Within rVV10, monoclinic Li2TeSeO6F2 (Cm) is found to have an energy of formation of -1.4 eV/atom. cubic HfAuAl (F-43m) was studied in SCAN, where its calculated smallest direct gap equals 0.894 eV.